| Formula | Space group | Functional | Site magnetic moment (max.) [μB] | μ0M [T] | Absolute value of the spin polarization at EF [%] | min(E_non-FM) − EFM [meV per magnetic atom] |
|---|---|---|---|---|---|---|
| tetragonal MnNi2Pt | P4/mmm | DFT (PBE) | 3.39 | 1.12 | 5 | 39 |
| U2BiH2 | I4/mmm | DFT (PBE) | 2.11 | 0.89 | 76 | 103 |